DFT results

* Ba₂Zr₂N₃F₃ (space group P4mm), (001) in-plane biaxial strain of -1.5%: DFT-PBE (remark: doubtful: the k-mesh, or the interpolation on it, may be too coarse) density of electronic states g(E) within roughly 0.2 eV on either side of the Fermi level 0.134 states/eV per atom